Simulation summary

Compound & Symmetry & Case & Theory & Calculated energy band gap [eV] \\
\hline
Sn2Si4C3Ge3 & Pmm2, No. 25 & - & TPSS & 0.00 \\
Sr2PbB3P3O15 & C2, No. 5 & - & LDA & 4.80 \\
SrPdSn2 & Cmcm, No. 63 & - & OFR2 & 0.00 \\
ScRuZn5 & P4/mmm, No. 123 & biaxial ε_∥ = -1.2%, (001) plane & MS-PBEl & 0.00 \\
MgZnPbMnO6 & R3, No. 146 & - & B1WC & 2.53 \\
C18H14O2Se2 & P-1, No. 2 & biaxial ε_∥ = -1.5%, (001) plane & HSE06+D3 & 1.32 \\
Zn3InAlSe6 & R3, No. 146 & - & HSE06 & 2.31 \\
COSe & R3m, No. 160 & at the lattice parameters of COS & WC & 3.70 \\
Mg3NbAu4 & P4/mmm, No. 123 & biaxial ε_∥ = -1%, (001) plane & PBEsol+DMFT & 0.00 \\
Mg3CdZn2Se6 & Cm, No. 8 & at the lattice parameters of Mg3CdZn2S6 & PBEsol & 2.16 \\
MgZnGa2Al2O8 & Imm2, No. 44 & biaxial ε_∥ = -1.5%, (001) plane & r2SCAN+D4 & 4.41 \\
RbIrSbO6 & P312, No. 149 & - & HSE06 & 1.26 \\